Calculated properties

CHA-SiO2 (12 CF2 bridges) by PBE-D4 → DC dielectric constant 3.33, host–guest binding energy for H2O 19.8 kJ/mol, mass density 1.93 g/cm3